Computed values

1. amorphous Al2O3 film on amorphous In3GaZn2O8, O vacancy with added H (charge +3; 0.9 Å into the amorphous In3GaZn2O8 from the interface; nearest its centre are H at 0.0 Å, O at 1.0 Å and O at 1.6 Å) in a stack: PBEsol on HSE06 geometries (remark: atoms' shifts narrowly missed their lab check; one small model of the interface; includes a wider rearrangement of the stack; atoms move off their sites; the passivant doesn't stay bonded at the defect) initial-state contribution to the defect-induced Al 2p binding-energy shift ΔEB of an individual atom 3.2 Å from the defect center (algebraically higher of 2 distinct shifts at that distance) 0.51 eV, defect-induced O 1s BE shift in the initial-state approximation (one atom, 3.3 Å from the defect center) 2.01 eV, defect-induced O 1s BE shift without final-state effects (mean of 2 atoms 3.4 Å from the defect center) 0.72 eV